Calculated properties

crystal & space group & system & theory & nearest-neighbour Gd–N distance, charge state +2 [Å] & off-center displacement of Gd (charge state +2) [Å] & nearest-neighbour Gd–N distance, charge state +1 [Å] & off-center displacement of Gd (charge state +1) [Å] & nearest-neighbour Gd–N distance, charge state 0 [Å] & off-center displacement of Gd (charge state 0) [Å] \\
\hline
InAl₇N₈ & Cm & gadolinium replacing indium, ordered alloy & DD-RSH-CAM & 2.16 & 0.14 & 2.16 & 0.15 & 2.17 & 0.03 \\